[r2SCAN+rVV10//rev-vdW-DF2] surface step BH3* + F* → BH2* + HF* on the (321) face of molybdenum (remark: the same calculation in rev-vdW-DF2 missed its lab check): activation energy Ea (reference: reactants adsorbed separately) = 1.90 eV
[optB88-vdW//rev-vdW-DF2] Langmuir–Hinshelwood step acac(a) + CH3CH2OH(a) → Hacac(a) + CH3CH2O(a) over Ru(0001), Hacac: acetylacetone (enol), acac: acetylacetonate (remark: the same calculation in rev-vdW-DF2 missed its lab check): activation energy Ea (reference: reactants adsorbed separately) = 0.11 eV